Relaxed structures from a DFT study of Ni(EtCp)2 adsorbed on Ni/Si-terminated NiSi(111) precovered with 5.2 Cl per nm²

They can include metastable forms and reference structures, such as a clean host or a free molecule. Learned potentials proposed many of the starting structures, and made any amorphous part.

A slab (C14Cl8H18Ni57Si64, net moment 1.2 μB), relaxed in rev-vdW-DF2 with the first 68 atoms held:
161
Lattice="12.7812 0 0 -2.3901 12.0786 0 0 0 30" pbc="T T F"
Si 12.391 1.375 6
Si 5.402 4.395 6
Si 11.196 7.415 6
Si 4.207 10.434 6
Ni 7.761 0.351 6.214
Ni 0.773 3.371 6.214
Ni 6.566 6.391 6.214
Ni -0.422 9.41 6.214
Si 2.795 2.331 6.349
Si 8.588 5.351 6.349
Si 1.6 8.37 6.349
Si 7.393 11.39 6.349
Si 8.068 2.721 6.425
Si 1.08 5.741 6.425
Si 6.873 8.76 6.425
Si -0.115 11.78 6.425
Ni 10.09 1.681 6.56
Ni 3.102 4.701 6.56
Ni 8.895 7.72 6.56
Ni 1.907 10.74 6.56
Si 5.46 0.657 6.774
Si 11.253 3.677 6.774
Si 4.265 6.697 6.774
Si 10.058 9.716 6.774
Ni 4.741 2.824 7.511
Ni 10.534 5.844 7.511
Ni 3.546 8.863 7.511
Ni 9.339 11.883 7.511
Ni 1.213 1.257 7.78
Ni 7.006 4.277 7.78
Ni 0.018 7.296 7.78
Ni 5.811 10.316 7.78
Si 7.483 0.404 8.517
Si 0.494 3.424 8.517
Si 6.288 6.444 8.517
Si -0.7 9.463 8.517
Ni 8.646 2.4 8.731
Ni 1.658 5.42 8.731
Ni 7.451 8.439 8.731
Ni 0.463 11.459 8.731
Si 10.668 1.36 8.866
Si 3.16 1.75 8.942
Si 3.68 4.38 8.866
Si 8.953 4.77 8.942
Si 9.473 7.399 8.866
Si 1.965 7.789 8.942
Si 2.485 10.419 8.866
Si 7.758 10.809 8.942
Ni 5.182 0.71 9.077
Ni 10.975 3.73 9.077
Ni 3.987 6.749 9.077
Ni 9.78 9.769 9.077
Si 6.345 2.706 9.291
Si -0.643 5.725 9.291
Si 5.15 8.745 9.291
Si -1.838 11.765 9.291
Ni -0.166 1.853 10.028
Ni 5.627 4.873 10.028
Ni -1.362 7.892 10.028
Ni 4.432 10.912 10.028
Ni 9.087 0.286 10.296
Ni 2.099 3.306 10.296
Ni 7.892 6.325 10.296
Ni 0.904 9.345 10.296
Si 8.368 2.453 11.033
Si 1.38 5.472 11.033
Si 7.173 8.492 11.033
Si 0.185 11.512 11.033
Ni 3.733 1.448 11.238
Ni 9.522 4.469 11.244
Ni 8.326 10.509 11.242
Ni 2.534 7.489 11.251
Si 5.76 0.377 11.424
Si 11.029 0.798 11.448
Si 11.546 3.396 11.424
Si 4.044 3.817 11.448
Si 4.561 6.416 11.429
Si 9.834 6.835 11.449
Si 10.348 9.432 11.426
Si 2.849 9.855 11.449
Ni 6.056 2.72 11.536
Ni -0.937 5.741 11.534
Ni 4.858 8.759 11.541
Ni -2.133 11.777 11.531
Si 1.442 1.704 11.753
Si 7.232 4.731 11.764
Si 0.245 7.748 11.769
Si 6.037 10.768 11.761
Ni 7.641 0.913 12.718
Ni 0.651 3.928 12.714
Ni 6.439 6.956 12.729
Ni -0.547 9.97 12.704
Ni 8.761 8.386 12.846
Ni 1.78 11.409 12.835
Ni 9.96 2.35 12.851
Ni 2.972 5.372 12.857
Ni 11.561 0.416 13.631
Si 3.4 1.365 13.616
Ni 4.587 3.439 13.63
Si 9.191 4.396 13.629
Ni 10.367 6.465 13.642
Si 2.197 7.421 13.636
Ni 3.364 9.485 13.649
Si 7.981 10.428 13.623
Si 6.657 2.574 13.849
Si -0.346 5.591 13.827
Si -1.541 11.623 13.84
Ni 1.077 1.722 13.927
Ni 6.874 4.755 13.941
Si 5.428 8.605 13.861
Ni 5.67 10.787 13.937
Ni -0.117 7.775 13.953
Si 11.823 2.718 14.117
Si 4.832 5.74 14.134
Si 10.625 8.768 14.117
Si 3.636 11.786 14.125
Si 2.404 3.604 14.241
Si 9.378 0.608 14.275
Si 8.184 6.652 14.28
Si 1.174 9.697 14.273
Cl 5.726 0.378 16.125
Cl 11.532 3.343 16.148
Cl 10.255 9.51 16.09
Cl 4.513 6.35 16.163
Cl 9.153 0.86 16.339
Cl 2.209 3.75 16.333
Cl 0.874 10.129 16.303
Cl 7.981 6.905 16.358
H 11.244 6.119 16.795
H 1.17 6.166 16.753
C -0.892 6.723 17.429
C 0.524 6.755 17.401
H 2.785 8.516 17.794
C 0.979 7.648 18.437
C -1.333 7.61 18.473
H 3.223 4.845 18.73
H 10.411 7.799 18.738
C 2.407 8.008 18.7
H 0.848 3.414 18.816
H 3.01 7.089 18.778
H 10.982 3.742 19.125
C -0.186 8.195 19.071
Ni -0.167 6.071 19.303
H 3.215 3.278 19.558
C 0.374 4.015 19.587
C 11.754 4.196 19.742
C 3.4 4.353 19.697
H 2.12 9.873 19.791
H 4.463 4.478 19.945
H -0.188 8.906 19.892
C 2.627 8.904 19.915
H 3.698 9.107 20.052
C 1.044 4.834 20.556
C 2.52 4.935 20.801
C 11.539 5.101 20.84
H 2.248 8.439 20.839
H 2.783 5.991 20.983
H 10.573 5.446 21.199
C 0.027 5.483 21.345
H 2.732 4.415 21.754
H 0.213 6.176 22.162

A slab (Cl8Ni56Si64), relaxed in rev-vdW-DF2 with the first 68 atoms held:
128
Lattice="12.7812 0 0 -2.3901 12.0786 0 0 0 30" pbc="T T F"
Si 12.391 1.375 6
Si 5.402 4.395 6
Si 11.195 7.415 6
Si 4.207 10.434 6
Ni 7.761 0.351 6.214
Ni 0.773 3.371 6.214
Ni 6.566 6.391 6.214
Ni -0.422 9.41 6.214
Si 2.795 2.331 6.349
Si 8.588 5.351 6.349
Si 1.6 8.37 6.349
Si 7.393 11.39 6.349
Si 8.068 2.721 6.425
Si 1.08 5.741 6.425
Si 6.873 8.76 6.425
Si -0.115 11.78 6.425
Ni 10.09 1.681 6.56
Ni 3.102 4.701 6.56
Ni 8.895 7.721 6.56
Ni 1.907 10.74 6.56
Si 5.46 0.657 6.774
Si 11.253 3.677 6.774
Si 4.265 6.697 6.774
Si 10.058 9.716 6.774
Ni 4.741 2.824 7.511
Ni 10.534 5.844 7.511
Ni 3.546 8.863 7.511
Ni 9.339 11.883 7.511
Ni 1.213 1.257 7.78
Ni 7.007 4.277 7.78
Ni 0.018 7.296 7.78
Ni 5.811 10.316 7.78
Si 7.483 0.404 8.517
Si 0.494 3.424 8.517
Si 6.288 6.443 8.517
Si -0.701 9.463 8.517
Ni 8.646 2.4 8.731
Ni 1.658 5.42 8.731
Ni 7.451 8.439 8.731
Ni 0.463 11.459 8.731
Si 10.668 1.36 8.866
Si 3.16 1.75 8.942
Si 3.68 4.379 8.866
Si 8.953 4.77 8.942
Si 9.473 7.399 8.866
Si 1.965 7.789 8.942
Si 2.485 10.419 8.866
Si 7.758 10.809 8.942
Ni 5.182 0.71 9.077
Ni 10.975 3.73 9.077
Ni 3.987 6.749 9.077
Ni 9.78 9.769 9.077
Si 6.345 2.706 9.291
Si -0.643 5.725 9.291
Si 5.15 8.745 9.291
Si -1.838 11.765 9.291
Ni -0.167 1.853 10.028
Ni 5.627 4.873 10.028
Ni -1.362 7.892 10.028
Ni 4.432 10.912 10.028
Ni 9.087 0.286 10.296
Ni 2.099 3.305 10.296
Ni 7.892 6.325 10.296
Ni 0.903 9.345 10.296
Si 8.368 2.453 11.033
Si 1.38 5.472 11.033
Si 7.173 8.492 11.033
Si 0.185 11.512 11.033
Ni 3.737 1.441 11.204
Ni 2.552 7.476 11.187
Ni 9.54 4.482 11.268
Ni 8.336 10.502 11.266
Si 5.744 0.364 11.411
Si 11.029 0.795 11.405
Si 11.57 3.424 11.406
Si 4.03 3.819 11.443
Si 4.557 6.416 11.428
Si 9.84 6.848 11.398
Si 10.369 9.456 11.418
Ni 4.859 8.765 11.541
Si 2.846 9.838 11.476
Ni 6.053 2.74 11.561
Ni -0.894 5.783 11.59
Ni -2.093 11.811 11.579
Si 1.44 1.74 11.769
Si 7.238 4.734 11.757
Si 0.267 7.777 11.768
Si 6.026 10.785 11.803
Ni 7.684 0.9 12.536
Ni 6.425 6.931 12.73
Ni 9.963 2.332 12.829
Ni 0.626 3.948 12.77
Ni 8.758 8.364 12.843
Ni -0.566 9.983 12.784
Ni 1.749 11.405 12.844
Ni 2.955 5.375 12.853
Si 2.321 7.489 13.537
Ni 11.482 0.408 13.58
Si 3.45 1.413 13.555
Ni 4.533 3.467 13.633
Si 9.195 4.351 13.639
Ni 10.271 6.444 13.569
Si 8.012 10.398 13.648
Ni 3.409 9.568 13.684
Ni 1.052 1.63 13.92
Ni 6.854 4.583 13.924
Ni -0.111 7.658 13.917
Si 5.467 8.634 13.851
Si 6.428 2.329 13.951
Si -0.653 5.346 14.011
Ni 5.681 10.827 14.022
Si -1.812 11.408 14.009
Si 3.686 11.935 14.023
Si 4.848 5.729 14.119
Si 9.327 0.591 14.214
Si 11.79 2.713 14.174
Si 10.617 8.733 14.162
Si 2.349 3.593 14.282
Si 8.118 6.575 14.257
Si 1.181 9.623 14.278
Cl 1.259 0.26 15.882
Cl 0.077 6.303 15.858
Cl 4.519 6.401 16.093
Cl 10.393 9.066 16.234
Cl 11.431 2.907 16.254
Cl 7.901 6.767 16.309
Cl 1.213 9.873 16.343
Cl 2.268 3.751 16.35
